Calculated properties

Compound, System, Theory, Remark, Bond length I-Ti [Å], Bond length I-Ni (to the surface) [Å], Height above the adsorbate-free surface's top heavy atom [Å]
clean (110) surface of NiAl, "I atom (in I3Ti; bonded to Ti, and to Ni of the surface) of reacted TiI4 (split into I3Ti (on Ni) and I (on Al and Ni)), at a coverage of 1.08/nm²", r2SCAN+rVV10, other products may be lower, 2.65, 2.71, 2.8